Simulation summary

AM05 predicts that Sr2LaMg3Pd6Hg3 (F222) has a density of states within about 0.4 eV of the Fermi level of 0.430 states/eV per atom.
SevenNet-0 (machine-learned potential) predicts that ZrTi2Pt3Si3 (P3m1) has an elastic constant C44 of 20.44 GPa, a Poisson's ratio (Hill average) of 0.437, a longitudinal speed of sound in a polycrystal of 4.533 km/s, a transverse speed of sound in a polycrystal of 1.518 km/s and an elastic Debye temperature of 196.7 K.
DFT (PBEsol) predicts that LiMnF4 (P21/c) has a largest spin moment on one atom of 3.324 μB.
HSEsol predicts that the (10-10) face of D019 Fe3Ga (film thickness 13.2 Å) has a calculated band gap of 0.00 eV.
hybrid DFT (HSE06) gives Ti4CuTe8 (F-43m) a formation energy of -0.74 eV/atom.
DFT (r2SCAN) predicts that the Se_Pb× defect (next to 5 S and 1 Se) in ordered PbS0.5Se0.5 (P4/nmm) (supercell size: 32 atoms) has a mean outward shift of the defect site's first shell of neighbours of 0.102 Å and a largest shift of a host atom of 0.265 Å.
SCAN predicts that Mg2SeIBr (C2/m) (remark: doubtful) has a hole mass (harmonic mean over directions) of 0.633 m_e.
As measured, bulk ZrS2 (P-3m1) has a band gap of 1.82 eV. hybrid DFT (HSE06) predicts that the (001) face of ZrS2 (Fd-3m) (film thickness 12.9 Å) has a calculated band gap of 1.35 eV.
DFT (r2SCAN) predicts that the (110) face of MnFeCoPd (P4mm) (film thickness 3.8 Å) has a surface energy of 1.79 J/m2.
r²SCAN+D3(BJ) gives the Te_Nb× defect in ZrNbTe4 (P-3m1) (supercell size: 24 atoms) a mean outward shift of the defect site's first shell of neighbours of 0.094 Å and a largest shift of a host atom of 0.097 Å.
hybrid DFT (HSE06) gives the V_Pd× defect (site 4 of 4) in Y2TiPd9 (P4/mmm) (supercell size: 24 atoms) a density of states within about 0.4 eV of the Fermi level of 0.236 states/eV per atom.
PBEsol+DMFT gives a slab model of the (100) surface of YMnPdSi2 (thickness ≈ 8 Å, Cu substituted for the outermost Mn) a calculated band gap of 0.00 eV.
MACE-MPA-0 (machine-learned potential) predicts that MgCd2Sn2Se5 (R3m) has a bulk modulus of 53 GPa.
HSE12s gives the (010) face of Pb3S2Se (P21/m) (film thickness 8.4 Å) a calculated band gap of 1.92 eV.
SevenNet-l3i5 (machine-learned potential) predicts that Cs2AgCuBr3Cl3 (Fmm2) has a transverse speed of sound in a polycrystal of 1.264 km/s and an elastic Debye temperature of 132.6 K.
SevenNet-0 (machine-learned potential) gives CrPt2Ni (P4/mmm) a shear modulus (Hill average) of 75.92 GPa, a Young's modulus (Hill average) of 201.8 GPa, an elastic constant C11 of 262.6 GPa, an elastic constant C12 of 158.0 GPa, an elastic constant C13 of 163.4 GPa and an elastic constant C33 of 279.1 GPa.
MACE-MPA-0 (machine-learned potential) predicts that a neutral Cu-on-Ni antisite in NiCu2In (P4/mmm) (32-atom cell, from the pure elements) has a formation energy of 0.22 eV.
DFT (r2SCAN) gives the H_i× defect in Mg5Sc6Al (Cmmm) (36 atoms per supercell, pure elements as reference) a formation energy of -0.49 eV.
DFT (r2SCAN) predicts that the (101) surface of TiNb4Ge3 (I4/mcm) (4.5 Å film) has a surface energy of 1.89 J/m2.
r²SCAN+D3(BJ)-ATM predicts that InSbS3 (C2/m) has a volume of 24.5 Å³/atom.
DFT (r2SCAN) gives MgAgLa4HgSn (Pmmm) a formation energy of -0.45 eV/atom.
DFT (r2SCAN) gives the (010) surface of CdZn3S2Se2 (Cm) (5.9 Å film) a surface energy of 0.47 J/m2.
r²SCAN-L gives a neutral vanadium-on-Pd antisite (14-fold site) in V3Pd4 (P6/mmm) (supercell size: 28 atoms) a density of states within about 0.4 eV of the Fermi level of 0.934 states/eV per atom.
HSE12 gives the C_N defect (site 4 of 4) in ordered Hf0.125Zr0.875N (C2/m) (on 1 of 24 sublattice sites) a density of states within about 0.4 eV of the Fermi level of 0.259 states/eV per atom.
DFT (LDA) gives ordered Sr0.5Ca0.5Cu2O3 (Pmm2) a density of states within about 0.4 eV of the Fermi level of 0.295 states/eV per atom.
DFT (PBEsol) gives Ta2W3 (P4/mmm) a formation energy of -0.10 eV/atom.
r²SCAN+SOC predicts that the (110) face of Au2Cu8Ge (C2/m) (film thickness 9.6 Å) has a density of states within about 0.2 eV of the Fermi level of 0.364 states/eV per atom.
DFT (PBEsol) gives Mn4FeNi3Ge4 (Imm2) a density of states within about 0.4 eV of the Fermi level of 0.710 states/eV per atom, a spin polarisation near the Fermi level of -12.05 %, a largest spin moment on one atom of 2.603 μB and an energy of mixing from MnFeGe and MnNiGe in the P63/mmc structure of -5.501 meV/atom.
SCAN+rVV10 predicts that the H_i× defect in CdSnSe2 (P-1) (24 atoms per supercell, pure elements as reference) (remark: doubtful: it includes the strain energy of another functional's geometry) has a formation energy of 1.39 eV.
DFT (PBEsol) gives Ni2InBi3 (P42/mcm) a volume of 22.5 Å³/atom.
AM05 predicts that Pb substituting for Al (site 1 of 5) in InAl5AsSb5 (P3m1) (1 in 20) has a calculated gap between filled and empty levels of 0.000 eV.
vdW-DF-C09 gives a slab model of the (100) surface of TiCo2Al (around 9 Å in thickness, indices relative to the ordered structure's axes, outermost Al exchanged for Ni) a spin polarisation near the Fermi level of -31.85 % and a largest spin moment on one atom of 1.042 μB.